Calculated properties

## amorphous In-Ga-Zn oxide (In:Ga:Zn = 1:1:2), Ga atom (bonded to 4 O; 3.86 Å from the defect) at an O vacancy holding two H (charge +2; as one H on metal and a hydroxyl; the missing O was bonded to 2 In and 2 Zn; nearest metals Zn at 1.9 Å, In at 2.2 Å, In at 2.5 Å, Zn at 2.6 Å and Ga at 3.3 Å)
r²SCAN results
remark: such values missed their lab check; a learned potential made the glass
quadrupole interaction constant C_Q of the ⁷¹Ga nucleus: -6.4 MHz
EFG asymmetry parameter η: 0.40

## homogeneous gas reaction Nb(CH3)3Cl2 + Cl → Nb(CH2)(CH3)2Cl2 + HCl (abstraction by Cl)
PW6B95-D3(BJ)//ωB97X-D3(BJ) results
remark: the same calculation in ωB97M-V missed its lab check on activation energies
doublet TS enthalpy relative to isolated reactants (T = 298 K): -26.7 kJ mol⁻¹

## CH3OH* → CH2OH* + H* on Ru(0001) already carrying 11.8 × 10¹⁴ O adatoms/cm², A = 1.02 nm²
r²SCAN+rVV10//rev-vdW-DF2 results
remark: not checked against measurements
energy change of the surface reaction, each species adsorbed on its own: 0.73 eV

## gas-phase reaction AlCl2F + HF → AlClF2 + HCl
transition-state theory with Eckart tunneling on PBE0-D3(BJ)//ωB97X-D3(BJ) results
remark: the same calculation in ωB97M-V missed its lab check on rates; in ωB97M-V at 300 °C it's limited by collisions, so only an upper bound; overstated, as the saddle lies below the reactants
log10(k_∞/cm³ molecule⁻¹ s⁻¹) at 100 °C: -9.3
log10(k_∞/cm³ molecule⁻¹ s⁻¹) at 200 °C: -9.2
log10(k_∞/cm³ molecule⁻¹ s⁻¹) at 300 °C: -9.3
log10(k_∞/cm³ molecule⁻¹ s⁻¹) at 400 °C: -9.5

## CH2CHCH adsorbed on Si-terminated NiSi2(111) precovered with 7.8 O per nm², 1.15 nm² cell
rev-vdW-DF2 results
remark: this method missed its lab check on clean surfaces; the surface itself rearranges; the layer rearranges into a lower form than its reference; the layer has a lower arrangement that the search missed; the search may have missed a lower arrangement of the layer; may include a further rebuilding of the surface
formation energy with CH4(g) and H2(g) as reference states: 3.61 eV
change in adsorption energy relative to the clean surface (positive = weaker binding): 0.89 eV

## α-cristobalite SiO2(101) with a single-silanol density of 4.9 nm⁻², reaction O-W(NtBu)2(NMe2)* + NH2 → O-W(NtBu)2(NMeCH2)* + NH3 (hydrogen abstraction by a radical; following O-H* + W(NtBu)2(NMe2)2 → O-W(NtBu)2(NMe2)* + HNMe2; the grafted W is bonded to one O of the surface), simulation cell of area 1.63 nm²
RPBE//r²SCAN+rVV10 results
remark: not checked against measurements; depends by tenths of an eV on whether the radical is hydrogen-bonded; depends on whether the radical takes a hydrogen bond
energy barrier relative to the adsorbed reactants: -0.06 eV
energy of the transition state with respect to the infinitely separated reactants: 0.01 eV
activation barrier for the reverse reaction, starting from the adsorbed products: 0.80 eV
overall ΔE‡ including the desorption step (greatest rise from any state to any that follows it): 0.07 eV

## amorphous 1:3:6 indium-gallium-zinc oxide, O atom (of those within 4 Å) whose 1s level changes most at an O vacancy holding one H (charge +1)
HSE06 ΔSCF on r²SCAN geometries results
remark: not checked against measurements; a learned potential made the glass; without the cell's charged background, about 0.2 eV higher per unit of positive charge; some sites include a lasting rearrangement of the glass
site-averaged O 1s CLS in 1 In + 1 Ga + 2 Zn coordination (3 sites, site BE minus mean O BE in the defect-free film): 0.45 eV

## C (Fd-3m), Au on C's site, charge +2, spin 1/2, about C3v symmetry, nucleus: C with 4 C at 1.53 to 1.57 Å, 2.56 Å from the atom with the most spin, mean of 6 alike
DD-PBE0 on HSE06 geometries results
carbon-13 contact hyperfine coupling: 4.90 MHz
¹³C anisotropic hyperfine parameter b (A∥ = a + 2b): 1.24 MHz
net unpaired spin inside the atomic Voronoi polyhedron: 0.008 electrons

## sphalerite-structure AlN:(Ga,Lu) with 12.5 at.% Ga and 12.5 at.% Lu relative to all cations, no applied stress, one SQS realization with cell contents Al36Ga6Lu6N48
r²SCAN+rVV10 results
effective number of nearest neighbors of N: 3.8
average first-shell bond length of N: 1.922 angstrom

## sphalerite-structure GaN:(Sr,Ge) with 12.5 at.% Sr and 12.5 at.% Ge relative to all cations, no applied stress, one SQS realization with cell contents Ga36Sr6Ge6N48
r²SCAN+rVV10 results
remark: not checked against measurements
energy relative to the wurtzite phase: 5.3 meV per formula unit

## polar orthorhombic (Pca21) ZrO2 with Y on 6.25% of the cation sites and H on 3.12% of the anion sites, stress-free, one quasi-random Zr30Y2O62H2 cell
r²SCAN+rVV10 results
effective number of nearest neighbors of Y: 6.9
average first-shell bond length of Y: 2.257 angstrom
effective number of nearest neighbors of Zr: 6.7
average first-shell bond length of Zr: 2.144 angstrom
effective number of nearest neighbors of O: 3.4
average first-shell bond length of O: 2.148 angstrom

## amorphous In-Ga-Zn oxide (In:Ga:Zn = 3:2:1), O atom (bonded to 1 In, 1 Ga and 2 Zn; 3.26 Å from the defect) at an O vacancy holding two H (charge 0; as two H on metals; the missing O was bonded to 2 In, 1 Ga and 1 Zn; nearest metals Zn at 1.7 Å, Ga at 2.0 Å, In at 2.8 Å, In at 2.8 Å and In at 3.2 Å)
LAK on r²SCAN geometries results
remark: such values missed their lab check; a learned potential made the glass; includes a lasting rearrangement of the glass
¹⁷O quadrupole coupling constant (C_Q): 2.21 MHz

## the aqueous oxidation of the Si-Si bond of SiH2-Si on an edge of a ten-atom cage cut from silicon and capped with H, as on a (100) face (a cluster model of silicon) by peracetic acid with HF, 3 further explicit waters, etchant at 1 mol/L, its parts already together, multistep oxidation
r²SCAN-D4/SMD//B3LYP-D4 results
remark: this method missed its lab check
relative Gibbs energy of the pre-reactive complex (25 °C, separated reactants as zero): 27.4 kJ mol⁻¹
Gibbs energy of activation Δ‡G for TS1 measured from the isolated reactants (formation of the Si-O bond, 25 °C): 110.1 kJ mol⁻¹
G_rel of the intermediate (adduct, 25 °C, separated reactants as reference): 93.4 kJ mol⁻¹
Gibbs free energy of TS2 (Si–O bond formation, Si–Si and O–O bond cleavage) relative to the separated reactants at 25 °C: 90.3 kJ mol⁻¹
G_rel of the product complex (25 °C, reference: infinitely separated reactants): -427.4 kJ mol⁻¹

## single Ge adatom on uncoated InAs(110)
transition-state theory on r²SCAN+rVV10 results
remark: this method missed its lab check on barriers
rate constant k_hop(25 °C) per path, second easiest direction: 0.018 s⁻¹
rate constant k_hop(100 °C) per path, second easiest direction: 15 s⁻¹
rate constant k_hop(250 °C) per path, second easiest direction: 34000 s⁻¹
rate constant k_hop(400 °C) per path, second easiest direction: 2.4e+06 s⁻¹

## SiC (silicon carbide) (F-43m, cubic), O_C substitutional defect at a 90° Shockley partial with C core, Burgers vector 1/6⟨112⟩, line along ⟨110⟩, glide plane (111), core structure: glide set, with the double-period reconstruction, one defect per 12.3 Å of line
r²SCAN results
remark: this method missed its lab check in Si
dislocation binding energy for a Fermi level 0.52 eV above the valence band maximum, positive if attractive: 1.51 eV
dislocation binding energy for a Fermi level 1.72 eV above the valence band maximum, positive if attractive: 3.59 eV

## gas-phase proton-transfer ligand exchange between WOF4 and HN(CH3)2 forming WO(N(CH3)2)F3 + HF
transition-state theory with Eckart tunneling on CCSD(T)//ωB97X-D3(BJ) results
remark: the same calculation in ωB97M-V missed its lab check on rates; its basis overbinds saddles with such heavy atoms, so the barrier is probably too low
log10(k_∞/cm³ molecule⁻¹ s⁻¹) at 100 °C: -16.4
log10(k_∞/cm³ molecule⁻¹ s⁻¹) at 200 °C: -15.8
log10(k_∞/cm³ molecule⁻¹ s⁻¹) at 300 °C: -15.4
log10(k_∞/cm³ molecule⁻¹ s⁻¹) at 400 °C: -15.1

## clean Au(111), reaction TiCl4 → TiCl3* + Cl* (dissociative adsorption), surface supercell of 1.16 nm²
transition-state theory on RPBE//r²SCAN+rVV10 results
remark: r2SCAN+rVV10 missed its lab check on barriers
decadic logarithm of the rate per available site in 1/s, from the gas phase over the barrier, at 1 Torr and 100 °C: -22.4
decadic logarithm of the rate per available site in 1/s, from the gas phase over the barrier, at 1 Torr and 200 °C: -17.4
decadic logarithm of the rate per available site in 1/s, from the gas phase over the barrier, at 1 Torr and 300 °C: -14.0
decadic logarithm of the rate per available site in 1/s, from the gas phase over the barrier, at 1 Torr and 400 °C: -11.7

## hydrogen interstitial (H_i) in amorphous In-Hf oxide with In:Hf = 5:1, O-In3Hf1 sites, averaged
r²SCAN results
remark: a learned potential made the glass; not checked against measurements
energy relative to the average O site, charge +1: 0.11 eV

## amorphous 5:1:3 indium-gallium-zinc oxide, O atom (neighbours Ga at 1.80 Å (which has 4 O), In at 2.18 Å (6 O), In at 2.19 Å (6 O)), no defects, quench #6, broadening = 1 eV, energy calibrated to expt. ZnO peak
LAK with a full core hole on r²SCAN geometries results
remark: such values missed their lab check; a learned potential made the glass
O K-edge absorption onset at a cross section of 0.25 Mb: 531.74 eV
centroid energy of the O K-edge absorption spectrum between 528 and 548 eV: 538.00 eV
O K-edge XAS peak position (1st of 3 peaks): 534.4 eV
energy position of oxygen K-edge XANES peak 2 of 3: 537.7 eV
O K-edge photoabsorption peak location (no. 3 of 3): 544.0 eV

## the reaction SiCl2N(CH3)2* → N(CH3)2* + SiCl2* on Si-terminated HfSi(210) (axes b < c < a)
harmonic transition-state theory on r²SCAN+rVV10//rev-vdW-DF2 results
remark: the same calculation in rev-vdW-DF2 missed its lab check on barriers
base-10 logarithm of the forward reaction rate constant in s⁻¹ at 200 °C: 4.8
base-10 logarithm of the forward reaction rate constant in s⁻¹ at 300 °C: 6.3
base-10 logarithm of the forward reaction rate constant in s⁻¹ at 400 °C: 7.4
common logarithm of the rate constant of the back reaction in s⁻¹ per site, at 300 °C and unit coverages: 8.9

## In2O3 with an amorphous structure, O atom (bonded to 3 In; 3.11 Å from the defect) at an O vacancy (charge +2; the missing O was bonded to 3 In; nearest metals In at 2.1 Å, In at 2.2 Å, In at 2.5 Å, In at 3.4 Å and In at 3.8 Å)
HSE06 on r²SCAN geometries results
remark: such values missed their lab check; a learned potential made the glass
¹⁷O quadrupole coupling constant (C_Q): 5.33 MHz

## β-Si3N4(0001) with 6.0 NH2 and 6.0 NH per nm², reaction N-H* + Ni(iPr-amd)2 → N-Ni(iPr-amd)* + HiPr-amd (first ligand exchange; iPr-amd = N,N'-diisopropylacetamidinato), 1.50 nm² cell
transition-state theory on r²SCAN+rVV10 results
remark: this method missed its lab check on barriers; a higher saddle may lie on the way; a spin crossing wasn't calculated; the products lie above the transition state
log10 k_ads→TS (k in s⁻¹) at 100 °C: 6.1
log10 k_ads→TS (k in s⁻¹) at 200 °C: 7.6
log10 k_ads→TS (k in s⁻¹) at 300 °C: 8.6
log10 k_ads→TS (k in s⁻¹) at 400 °C: 9.3

## single C adatom on uncoated RuAl(110)
rev-vdW-DF2 results
adatom–Ru bond length (shortest) at the most stable site: 1.85 angstrom
perpendicular height over the clean surface's highest atom, in the most favorable site: 1.13 angstrom
Bader charge at the lowest-energy site: -0.83 e
magnitude of the adatom's Hirshfeld magnetic moment (spin only) at the lowest-energy site: 0.00 μ_B

## fourth transition state in the aqueous cleavage of the Si-N bond of Si(NHSiH3)(NH2)2-NH2 (a cluster model of silicon nitride) by two HF, 3 further explicit waters, etchant at 1 mol/L, its parts already together, associative path; at this point: H transfer
ωB97M-V/SMD//B3LYP-D4 results
Si-N Wiberg bond order (bond to the leaving group): 0.42
charge of the central Si in Knizia's intrinsic atomic orbital scheme: 1.77 e
IAO-derived partial atomic charge on the N being displaced: -0.75 e